[r2SCAN+rVV10] Ni2Sb2Te5 in P-3m1: energy relative to the most stable decomposition products = 42 meV atom⁻¹, N(E_F) = 0.31 per eV per atom
[DFT (r2SCAN)] scandium carbide Sc2C in P-3m1: maximum on-site magnetic moment = 0.10 Bohr magnetons, magnetization = 0.00 T, absolute value of the spin polarization at E_F = 0.00 %, lowest energy among non-FM spin configurations, referenced to FM = -26 meV per magnetic atom
[DFT (r2SCAN)] V8MoGe in P2/m, (21-1) surface: surface energy γ = 2.38 J/m2
[DFT (r2SCAN)] vanadium palladium antimonide V3PdSb4 in Cmcm: heat of formation = -0.29 eV per atom
[hybrid DFT (HSE06)] FeOsO4 in P2/c: theoretical E_g^dir = 2.19 eV
[r2SCAN+U] silver nickel fluoride AgNiF3 in Pnma: heat of formation = -1.87 eV per atom
[DFT (r2SCAN)] indium niobium oxide In2NbO3 in P2_1/c: heat of formation = -1.93 eV per atom
[DFT (r2SCAN)] zinc indium silicide Zn3InSi in Amm2, no spin: mean atomic volume = 18.1 Å³/atom
[DFT (r2SCAN)] LaV3SiBi in Amm2: mean atomic volume = 20.7 Å³/atom
[DFT (r2SCAN)] magnesium zinc oxide MgZnO2 in P3m1, (11-20) facet: IP = 5.83 eV
[DFT (r2SCAN)] BaIr5B3 in Cm: theoretical energy band gap = 0.00 eV
[r2SCAN+U] CuFeO2 in I213: magnetisation with non-collinear order allowed = 0.00 T, net magnetic moment per magnetic atom with unconstrained spin directions = 0.00 Bohr magnetons
[DFT (r2SCAN)] GaSiBO5 in P1: heat of formation = -2.55 eV per atom
[DFT (r2SCAN)] Hf2NbFe intermetallic in P4/nmm (remark: the magnetic order is undecided): maximum on-site magnetic moment = 1.78 Bohr magnetons, magnetization = 0.13 T, absolute value of the spin polarization at E_F = 7 %, lowest energy among non-FM spin configurations, referenced to FM = 1 meV per magnetic atom
[r2SCAN+rVV10] ScIrS3 in P2/c: ρ = 6.28 g cm⁻³, cohesive energy = 5.44 eV per atom
[r2SCAN+rVV10] magnesium ruthenium selenide MgRu2Se5 in Pmn2_1: ρ = 6.91 g cm⁻³, energy relative to the most stable decomposition products = 59 meV atom⁻¹, cohesive energy = 4.31 eV per atom
[the RPA on a reaction (on r2SCAN's orbitals, with some energies from r2SCAN)] zinc titanium nitride ZnTiN2 in I-42d, reaction: uptake_O2 (remark: with the correction of another form of a product): energy released by reactive uptake of O2 in the random-phase approximation = 6.41 eV per molecule
[hybrid DFT (HSE06)] Mg2ZnO3 in R3m: theoretical energy band gap = 3.79 eV
[r2SCAN+rVV10] titanium platinum phosphide Ti3PtP2 in Pm: magnetic moment per atom = 0.02 Bohr magnetons per atom
[DFT (r2SCAN)] Rb3SiTe3 in C2/m, (010) surface: IP = 3.11 eV
[r2SCAN+rVV10] Cd2PF in I4_1/amd, (001) facet: work function φ = 4.70 eV
[r2SCAN+U] chromium oxide Cr5O12 in R-3: magnetic moment per atom = 0.00 Bohr magnetons per atom
[DFT (r2SCAN)] PbCl2 in Fm-3m: heat of formation = -1.38 eV per atom; vs experiment: PbCl2 (C23, Pnma): formation enthalpy -359.4 kJ/mol (298.15 K)
[DFT (r2SCAN)] ScHfGe2N5 in Pnma: mean atomic volume = 13.3 Å³/atom